HSE06 gives Ca3Co2O7 (Cmc21) a theoretical electronic band gap of 1.69 eV.

HSE06+D3 gives HfTi3O8 (P-4m2) a theoretical electronic band gap of 3.67 eV.

HSE06 gives Cs3CuSiTe4 (P212121) a theoretical electronic band gap of 2.18 eV.

HSE06 gives Li3Hf5Co3Ni2Ge5 (C2) a theoretical electronic band gap of 1.34 eV.